- SiH₂I₂(ads) → SiHI₂(ads) + H(ads) on TaSi₂(10-12) (Si termination, Cl precoverage 9.2 nm⁻²), 1.53 nm² surface supercell: optB88-vdW//rev-vdW-DF2 (remark: the same calculation in rev-vdW-DF2 missed its lab check on clean surfaces' barriers; the layer has a lower arrangement that the search missed; the surface itself rearranges; counts from the reactant's rearranged layer; the top may be too high, as its layer is in a higher form than the reactant's; may include a further rebuilding of the surface; the layer is metastable) energy of the transition state relative to the gas-phase reactant 1.52 eV
- the reaction N2H4* → 2 NH2* on Rh(111) precovered with 1.9 (Cp) per nm², 1.57 nm² cell: optB88-vdW//rev-vdW-DF2 (remark: the same calculation in rev-vdW-DF2 missed its lab check on clean surfaces' barriers; any barrier to entering the layer is left out) energy of the transition state relative to the gas-phase reactant -0.83 eV
- reaction Ru(cymene)(chd)* → Ru(cymene)* + chd* on Ru(0001) precovered with 10.1 H per nm², 1.59 nm² cell, chd: 1,3-cyclohexadiene, cymene: p-cymene: r2SCAN+rVV10//rev-vdW-DF2 (remark: the same calculation in rev-vdW-DF2 missed its lab check on clean surfaces' barriers; the layer rearranges into a higher form than its reference, and a lower one may exist; the search may have missed a lower arrangement of the layer; the path may rise further; any barrier to entering the layer is left out; only an estimate, as no saddle converged) energy of the transition state relative to the gas-phase reactant -0.52 eV
- ethylcyclopentadienyl-splitting step Al(N(CH$_3$)$_2$)2(EtCp)* → Al(N(CH$_3$)$_2$)2* + (EtCp)* on the Al-terminated Ni$_2$Al$_3$(10$\bar{1}$1) surface: r2SCAN+rVV10//rev-vdW-DF2 (remark: the same calculation in rev-vdW-DF2 missed its lab check) energy of the transition state relative to the gas-phase reactant -3.13 eV
- splitting of surface-bound CH₃CH₂I into surface-bound C₂H₅ and I on the molybdenum (110) surface already carrying 2.3 cyclopentadienyl ligands per square nanometer, 1.75 nm² surface supercell: optB88-vdW//rev-vdW-DF2 (remark: the same calculation in rev-vdW-DF2 missed its lab check on clean surfaces' barriers; any barrier to entering the layer is left out) energy of the transition state relative to the gas-phase reactant -1.10 eV
- cleavage of TiI₄* into TiI₃* + I* on an Al₃Ti(110) slab terminated by Al and pre-covered by 3.6 CH₃CH(CH₂)CH₃ per nm², 1.4 nm² surface supercell: RPBE//rev-vdW-DF2 (remark: any barrier to entering the layer is left out) energy of the transition state relative to the gas-phase reactant 1.66 eV
- reaction CoCp(CO)2* → Co(cyclo[CCHCHCHCH])(CO)2* + H* on Si-terminated CoSi2(111) precovered with 6.1 Co per nm², 1.49 nm² surface supercell: r2SCAN+rVV10//rev-vdW-DF2 (remark: the same calculation in rev-vdW-DF2 missed its lab check on clean surfaces' barriers; may include the slab's own magnetism) energy of the transition state relative to the gas-phase reactant -2.56 eV, energy of the transition state less that on the clean surface, both relative to the gas -1.58 eV
- CH₃CH₂CH₃* dissociation to CH₃CH₂CH₂* + H* at the (100) surface of iridium: RPBE//rev-vdW-DF2 energy of the transition state relative to the gas-phase reactant 0.82 eV
- reaction AlH3(N(CH3)3)* → AlH2(N(CH3)3)* + H* on Al/Cu-terminated θ-CuAl2(101): optB88-vdW//rev-vdW-DF2 (remark: the same calculation in rev-vdW-DF2 missed its lab check; the path may not begin at the reactant's pose; it probably has a faster way to split) energy of the transition state relative to the gas-phase reactant -0.89 eV
- reaction Al(C₂H₅)₃* → Al(C₂H₅)₂* + C₂H₅* on Al-terminated Al₃Ta(110) precovered with 7.2 CH₃ per nm², 1.4 nm² surface supercell: optB88-vdW//rev-vdW-DF2 (remark: the same calculation in rev-vdW-DF2 missed its lab check on clean surfaces' barriers; the layer has a lower arrangement that the search missed; only an estimate, as no saddle converged) energy of the transition state relative to the gas-phase reactant 0.97 eV
- the reaction cyclo[C(CH3)(SiH3)CHCHCHCH]* → cyclo[C(CH3)(SiH2)CHCHCHCH]* + H* on Si-terminated ZrSi2(021) (axes c < a < b): RPBE//rev-vdW-DF2 energy of the transition state relative to the gas-phase reactant 0.51 eV
- reaction Ni(CH2CHCH2)(Cp)* → Ni(cyclo[CCHCHCHCH])(CH2CHCH2)* + H* on Ni-terminated δ-Ni2Si(100) (axes b < a < c) precovered with 2.9 N(CH3)2 per nm², 1.05 nm² surface supercell: optB88-vdW//rev-vdW-DF2 (remark: the same calculation in rev-vdW-DF2 missed its lab check on clean surfaces' barriers; the layer rearranges into a higher form than its reference, and a lower one may exist) energy of the transition state relative to the gas-phase reactant -0.32 eV
- the reaction Ti(CH3)2Cp2* → Ti(CH3)2(Cp)* + (Cp)* on Si-terminated C54-TiSi2(111) precovered with 8.8 Cl per nm², 1.82 nm² cell: rev-vdW-DF2 (remark: this method missed its lab check on clean surfaces' barriers; the barrier may be far too high, as the path may not begin at the reactant's lowest pose; the surface itself rearranges; counts from the reactant's rearranged layer; the top may be too high, as its layer is in a higher form than the reactant's; may include a further rebuilding of the surface; a lower path may have been missed; only an estimate, as no saddle converged) energy of the transition state relative to the gas-phase reactant 1.19 eV
- the reaction Al(EtCp)Cl2* → Al(EtCp)Cl* + Cl* on Al/Ru-terminated RuAl(110): RPBE//rev-vdW-DF2 energy of the transition state relative to the gas-phase reactant -0.68 eV
- cleavage of Si₂H₆* into SiH₃SiH₂* + H* on a Mo₃Si(110) slab terminated by Si and pre-covered by 3.0 CO per nm², 1.35 nm² surface supercell: rev-vdW-DF2 (remark: this method missed its lab check on clean surfaces' barriers; the saddle has no imaginary mode on a rigid slab) energy of the transition state relative to the gas-phase reactant -1.65 eV, energy of the transition state less that on the clean surface, both relative to the gas -0.27 eV
- the reaction Mo(C6H6)2* → Mo(cyclo[CCHCHCHCHCH])(C6H6)* + H* on Si-terminated tetragonal MoSi2(112) precovered with 4.8 I per nm², 1.65 nm² cell: RPBE//rev-vdW-DF2 (remark: the surface itself rearranges; the layer rearranges into a higher form than its reference, and a lower one may exist; any barrier to entering the layer is left out; only an estimate, as no saddle converged) energy of the transition state relative to the gas-phase reactant 2.81 eV
- reaction Sc(Me-amd)Cp2* → ScCp2* + Me-amd* on Al/Sc-terminated Al3Sc(111) precovered with 2.0 Me-amd per nm², 2.03 nm² cell, Me-amd: N,N'-dimethylacetamidinate: RPBE//rev-vdW-DF2 energy of the transition state relative to the gas-phase reactant 4.72 eV
- H loss from Nb(CH₃)₃Cl₂* to give Nb(CH₂)(CH₃)₂Cl₂* and H* on the Si-terminated (10-12) facet of NbSi₂ already carrying 13.7 Si adatoms per nm², 1.53 nm² surface supercell: r2SCAN+rVV10//rev-vdW-DF2 (remark: the same calculation in rev-vdW-DF2 missed its lab check on clean surfaces' barriers; the layer has a lower arrangement that the search missed) energy of the transition state relative to the gas-phase reactant 0.50 eV
- Ni(CO)₄* ⟶ Ni(CO)₃* + CO* on Al/Ni-terminated NiAl(110) with a prior CO areal density of 4.3 per nm², 0.94 nm² surface supercell: rev-vdW-DF2 (remark: this method missed its lab check on clean surfaces' barriers; any barrier to entering the layer is left out) energy of the transition state relative to the gas-phase reactant -1.40 eV
- Cl atom transfer from adsorbed MoOCl₃ to the Si-terminated Mo₅Si₃(110) surface, leaving MoOCl₂*: RPBE//rev-vdW-DF2 (remark: the barrier may be too low, as DFT didn't follow the whole path) energy of the transition state relative to the gas-phase reactant -1.47 eV